{"formula": "AlCu₁₁ (101̄0)", "sg": "P6̄2m", "case": "film 11.4 angstroms in thickness", "xc": "BEEF-vdW", "work function [eV]": 4.61}
{"formula": "Mg4PdZn2", "sg": "R-3m", "case": "(0001) surface, 21.6 Å film", "xc": "r2SCAN", "theoretical band gap [eV]": 0.00}
{"formula": "RhTlAgF₆", "sg": "P312", "case": "neutral thallium self-interstitial, 27-site supercell", "xc": "r2SCAN", "largest shift of a host atom [Å]": 0.692}
{"formula": "NbPd5Zn", "sg": "P4/mmm", "case": "neutral Pd vacancy (11-fold site), 28-atom cell, from the pure elements", "xc": "r²SCAN-L", "remark": "doubtful: it includes the strain energy of another functional's geometry", "formation energy [eV]": 1.66}
{"formula": "LaCaN₄", "sg": "C2", "case": "neutral nitrogen self-interstitial, 24-atom host supercell, chemical potentials taken from the elemental phases", "xc": "r2SCAN", "formation energy [eV]": 1.80}
{"formula": "Sn₄Zn₂Sr₃", "case": "(110) film, slab thickness of about 9 Å, indexed in the ordered cell, Sn atoms nearest the surface replaced with Si", "xc": "r2SCAN", "work function [eV]": 3.02}
{"formula": "NiCuSrF₆ (100)", "sg": "C2", "case": "film 5.4 angstroms in thickness", "xc": "r²SCAN+rVV10", "surface energy [J/m²]": 0.55}
{"formula": "karelianite (V₂O₃)", "case": "(112̄0) facet, film 4.8 angstroms in thickness", "xc": "HSE06", "ionization energy [eV]": 4.55}
{"formula": "Sn₈AuAg", "sg": "C222", "xc": "vdW-DF3-opt2", "volume [Å³ per atom]": 25.7}
{"formula": "Ti₃Hf₃GeSi₂", "sg": "P31m", "case": "hafnium-site zirconium, sublattice concentration 1/9", "xc": "optB88-vdW", "density of states within about 0.4 eV of the Fermi level [states/eV per atom]": 0.729}
{"formula": "Co₅Ta₄ (100)", "sg": "I4/mmm", "case": "film 12.0 angstroms in thickness", "xc": "HSE06", "density of states within about 0.2 eV of the Fermi level [states/eV per atom]": 0.489}
{"formula": "InPd₄Y₅", "sg": "P4/mmm", "xc": "r2SCAN", "density of states within about 0.4 eV of the Fermi level [states/eV per atom]": 0.596}
{"formula": "BiSn₅Se₆", "sg": "C2/m", "case": "tin-site indium (site 3 of 3), sublattice concentration 1/20", "xc": "optB88-vdW", "remark": "doubtful: it includes the strain energy of another functional's geometry", "substitution energy [eV]": -0.67}
{"formula": "Mo₄VSi₃ (101)", "sg": "I4/mcm", "case": "film 10.7 angstroms in thickness", "xc": "r2SCAN", "mean distance to the nearest neighbour [Å]": 2.508, "distance between the film's outermost nuclei [Å]": 9.519, "shortest distance between two atoms [Å]": 2.414}
{"formula": "SnNiTe₄", "sg": "P2/m", "case": "neutral vacancy on the tin sublattice, 24-atom host supercell, chemical potentials taken from the elemental phases", "xc": "HSE06", "remark": "doubtful: it includes the strain energy of another functional's geometry", "formation energy [eV]": 0.78}
{"formula": "Pb₇SSe₄Te₂", "sg": "C2/m", "case": "neutral vacancy on the tellurium sublattice, 42-atom host supercell, chemical potentials taken from the elemental phases", "xc": "HSE06", "remark": "doubtful: it includes the strain energy of another functional's geometry", "formation energy [eV]": 2.17}
{"formula": "majindeite (Mo₃Mg₂O₈)", "case": "molybdenum-site strontium, sublattice concentration 1/6", "xc": "HSE06", "remark": "doubtful: it includes the strain energy of another functional's geometry", "substitution energy [eV]": 1.64}
{"formula": "Po", "sg": "R-3m", "case": "(10-10) surface, 8.2 Å film", "xc": "TASK", "density of states within about 0.2 eV of the Fermi level [states/eV per atom]": 0.196}
{"formula": "Ti2TaNbTe2", "sg": "P4mm", "xc": "HSE06+D3(BJ)", "density of states within about 0.4 eV of the Fermi level [states/eV per atom]": 0.471}
{"formula": "ordered In₀.₂Al₀.₈P₀.₂Sb₀.₈ (100)", "sg": "I4̄", "case": "film 14.4 angstroms in thickness", "xc": "r2SCAN", "mean distance to the nearest neighbour [Å]": 2.575, "distance between the film's outermost nuclei [Å]": 13.76, "shortest distance between two atoms [Å]": 2.386}
{"formula": "Al₄CuAg₃La₂", "sg": "P4̄m2", "xc": "PBEsol", "density of states within about 0.4 eV of the Fermi level [states/eV per atom]": 0.643, "shear modulus (Hill average) [GPa]": 29.32, "Young's modulus (Hill average) [GPa]": 79.08, "elastic constant C11 [GPa]": 139.1, "elastic constant C12 [GPa]": 45.71, "elastic constant C13 [GPa]": 77.12}
{"formula": "ScIBr", "sg": "P2₁/m", "case": "sheet, 2 layers thick", "xc": "mBEEF", "work function [eV]": 3.39}
{"formula": "Pd₈BaP₂ (001)", "sg": "C2/m", "case": "film 15.0 angstroms in thickness", "xc": "MACE-MPA-0 (machine-learned potential)", "surface energy [J/m²]": 1.11}
{"formula": "Sn₂Sr₃O₇", "sg": "Cmcm", "case": "tin-site silver, sublattice concentration 1/8", "xc": "LDA+U", "net spin moment of the cell [μB]": 0.985, "largest spin moment on one atom [μB]": 0.298}
{"formula": "Ga₃NiCo₂", "sg": "P4/mmm", "case": "cobalt-site iron, sublattice concentration 1/8", "xc": "PBEsol", "density of states within about 0.4 eV of the Fermi level [states/eV per atom]": 0.565}
{"formula": "Cd₂ZnBe₃Se₃Te₃ (101̄0)", "sg": "P31m", "case": "film 6.1 angstroms in thickness", "xc": "PBEsol+D3(BJ)", "theoretical band gap [eV]": 2.12}
{"formula": "Co₆FeMn₅ (010)", "sg": "Cmmm", "case": "film 11.9 angstroms in thickness", "xc": "HSE06", "remark": "doubtful: it includes the strain energy of another functional's geometry", "surface energy [J/m²]": 1.26}
{"formula": "TiTaNb2N4", "sg": "P4mm", "xc": "r2SCAN", "volume [Å³ per atom]": 10.4}
{"formula": "SnTiSrBaO₆", "sg": "F4̄3m", "xc": "SevenNet-l3i5 (machine-learned potential)", "elastic Debye temperature [K]": 537.4}
{"formula": "Ti₅O₂", "case": "(001) film, about 8 Å thick, with zirconium in place of the outermost titanium", "xc": "HSE06", "work function [eV]": 2.88}
{"formula": "Li4SrBi2", "sg": "R-3m", "xc": "PBEsol", "formation energy [eV per atom]": -0.69}
{"formula": "ordered Sn₀.₂₅Si₀.₂₅Ge₀.₅", "sg": "Imm2", "xc": "SevenNet-0 (machine-learned potential)", "volume [Å³ per atom]": 25.6}